Calculations on Hf5ZrN6 in P63/mmc with r2SCAN yield a shear modulus of 190 GPa and a Young's modulus of 461 GPa.
With r2SCAN, we obtain for Fe2Si in P-3m1 a shear modulus of 149 GPa and a Young's modulus of 371 GPa.
Calculations on Os2Ir in Cmcm with r2SCAN yield a shear modulus of 228 GPa and a Young's modulus of 578 GPa.
With r2SCAN, we obtain for Sr4Sn3O10 in Pbca a shear modulus of 71 GPa and a Young's modulus of 182 GPa.
With r2SCAN, we obtain for Sc10Pb4C3 in I4/mmm a shear modulus of 62 GPa and a Young's modulus of 152 GPa.
With r²SCAN+U+rVV10, we obtain for Sr2Mn2O5 in Pbam a shear modulus of 84 GPa and a Young's modulus of 206 GPa.
With r2SCAN, we obtain for Y3Pd in Pnma a shear modulus of 19 GPa and a Young's modulus of 51 GPa.
With r2SCAN, we obtain for VMnFe4Si2 in R-3m a shear modulus of 140 GPa and a Young's modulus of 351 GPa.
Calculations on Ga5As3Te3 in Pmm2 with r2SCAN yield a shear modulus of 32 GPa and a Young's modulus of 79 GPa.
Calculations on WPd4 in R-3m with r2SCAN yield a shear modulus of 30 GPa and a Young's modulus of 87 GPa.
With r2SCAN, we obtain for NaCl-type DyS a shear modulus of 50 GPa and a Young's modulus of 129 GPa.
Calculations on AgBiOSe in P4/nmm with r²SCAN+rVV10 yield a shear modulus of 38 GPa and a Young's modulus of 98 GPa.
With r²SCAN+rVV10, we obtain for ZnPdF6 in R-3 a shear modulus of 32 GPa and a Young's modulus of 79 GPa.
With r²SCAN+rVV10, we obtain for GaGeSe in R-3m a shear modulus of 24 GPa and a Young's modulus of 60 GPa.
Calculations on PuCoSi2 in P21/m with r2SCAN yield a shear modulus of 91 GPa and a Young's modulus of 221 GPa.
Calculations on AgCuZnGeTe4 in I-4 with r2SCAN yield a shear modulus of 22 GPa and a Young's modulus of 57 GPa.